Computed values

formula	system	theory	remark	initial-state chemical shift of the O 1s binding energy from its mean in the defect-free film [eV]	initial-state O 1s core-level shift (CLS) from the same atom's binding energy in the pristine structure [eV]
amorphous InGaZnO4	O atom (bonded to 1 In, 1 Ga and 2 Zn; 3.90 Å from the defect) at an O vacancy (charge 0; the missing O was bonded to 2 In, 1 Ga and 1 Zn; nearest metals In at 2.0 Å, In at 2.1 Å, Ga at 2.4 Å, Zn at 2.4 Å and In at 3.2 Å)	DFT (r2SCAN)	not checked against measurements; a learned potential made the glass; with the core hole its sign may differ	0.12	0.17